[r2SCAN+rVV10 with HSE06 band edges] fcc Cu(100) deposited on tetragonal BaWO₄(001) (remark: this method failed a lab check: a barrier's change between two metals on one substrate): electron barrier = 1.55 eV, hole barrier = 4.66 eV
[r2SCAN+rVV10 with HSE06 band edges] hexagonal Ti(0001) deposited on cubic LiBr(100), coincidence cell 2 (remark: this method failed a lab check: a barrier's change between two metals on one substrate): electron barrier = 1.54 eV, hole barrier = 4.59 eV
[r2SCAN with hybrid band edges] amorphous P₂Zr₂O₉/4H-SiC interface (remark: a learned potential made the glass; this method failed a lab check: barrier for electrons): electron barrier = 1.89 eV
[r2SCAN+rVV10 with HSE06 band edges] NiTe₂ contact to 1L-PtSe₂ (remark: this method failed a lab check: a barrier's change between two contacts, against spectra): electron barrier = 0.696 eV, hole barrier = 1.05 eV
[r2SCAN+rVV10 with HSE06 band edges] P4/mbm V3B2(201) on Pnma CaSnO3(001) (remark: this method failed a lab check: a barrier's change between two metals on one substrate): electron barrier = 0.249 eV, hole barrier = 3.96 eV
[r2SCAN+rVV10 with HSE06 band edges] cubic HfC(100) deposited on cubic CaO(100) (remark: this method failed a lab check: a barrier's change between two metals on one substrate): electron barrier = 1.67 eV, hole barrier = 3.64 eV
[r2SCAN+rVV10 with HSE06 band edges] hexagonal WN(101̄0) deposited on cubic CaSe(100) (remark: this method failed a lab check: a barrier's change between two metals on one substrate): electron barrier = 1.76 eV, hole barrier = 1.09 eV
[r2SCAN+rVV10 with HSE06 band edges] hexagonal Ti(0001) deposited on rhombohedral InF₃(011̄2), coincidence cell 2 (remark: this method failed a lab check: a barrier's change between two metals on one substrate): electron barrier = -0.0115 eV, hole barrier = 6.45 eV
[r2SCAN with HSE06 band edges] Be on InAs(001) (remark: this method failed a lab check: a barrier's change between two contacts on one III–V crystal; this method failed a lab check: a barrier's change between two nitrides or other such compounds on Si or Ge): electron barrier = -0.554 eV, hole barrier = 0.803 eV
[r2SCAN+rVV10 with HSE06 band edges] tetragonal TaTe₄(100) deposited on rock-salt TmN(100) (remark: this method failed a lab check: a barrier's change between two metals on one substrate; 4f levels left out): electron barrier = 0.613 eV, hole barrier = 0.323 eV
[r2SCAN+rVV10 with HSE06 band edges] Co(0001) on top of ScPO₄(100): electron barrier = 2.18 eV
[r2SCAN+rVV10 with HSE06 band edges] P-3m1 Ti2O(01-11) on P63mc GaN(10-10) (remark: this method failed a lab check: a barrier's change between two metals on one substrate): electron barrier = 0.583 eV, hole barrier = 2.62 eV